{"formula": "H interstitial close to the Si(001)/Si2N2O interface", "case": "distance to interface 2 = 0.4 Å, in a-Si2N2O, CN(N) = 1 at q = +1, CN(N) = 1 at q = -1", "xc": "hybrid DFT (HSE06)", "remark": "one site in one model; one charge is only metastable; the H stays a proton, with its electrons on the stack's own atoms; this method missed its lab check", "trap energy E_T − E_V for the +1/-1 transition, with respect to the a-Si2N2O valence band [eV]": 3.13, "E_CBM(a-Si2N2O) − ε(+1/-1) [eV]": 1.87}